DFT-PBEsol predicts that a neutral Cd vacancy defect (Vac_Cd) (site 2 of 3) in Cd₅PbSe₆ (R3) (24-site supercell, all Δμ = 0 relative to the elemental phases) has a defect formation enthalpy ΔHf of 1.94 eV.

PET-OMat-S (machine-learned potential) predicts that neutral interstitial C (Cᵢ) in ordered Fe₃Ge₀.₅Si₀.₅ (P4/mmm) (32-site supercell, all Δμ = 0 relative to the elemental phases) has a defect formation enthalpy ΔHf of 0.51 eV.

DFT-r2SCAN predicts that a neutral Tl self-interstitial (Tlᵢ) in BiCl₆Li₂Tl (R3̄) (30-site supercell, all Δμ = 0 relative to the elemental phases) has a defect formation enthalpy ΔHf of 0.71 eV.

N12 gives a neutral Te vacancy defect (Vac_Te) in Br₃Hg₂Te (P2₁/c) (24-site supercell, all Δμ = 0 relative to the elemental phases) (remark: doubtful: it includes the strain energy of another functional's geometry) a defect formation enthalpy ΔHf of 0.95 eV.

r2SCAN+D3(BJ) gives a neutral Sn-on-Ga antisite defect (Sn_Ga) in Ga₂In₂O₈Sn (C2/m) (39-site supercell, all Δμ = 0 relative to the elemental phases) a defect formation enthalpy ΔHf of 1.70 eV.

PET-OMat-S (machine-learned potential) gives a neutral Bi vacancy defect (Vac_Bi) (site 3 of 3) in Bi₂S₃ (P1̄) (supercell of 30 atoms, under sulfur-rich conditions) a defect formation enthalpy ΔHf of 1.40 eV.

SevenNet-l3i5 (machine-learned potential) predicts that a neutral Rh vacancy in Rh3Pt (P63/mmc) (24-atom cell, Pt-rich) has a defect formation enthalpy ΔHf of 0.75 eV.

r2SCAN+SOC gives a neutral C vacancy defect (Vac_C) (next to 3 Hf and 3 Ti) in C₂Hf₂NTi (P3m1) (24-site supercell, all Δμ = 0 relative to the elemental phases) a defect formation enthalpy ΔHf of 1.86 eV.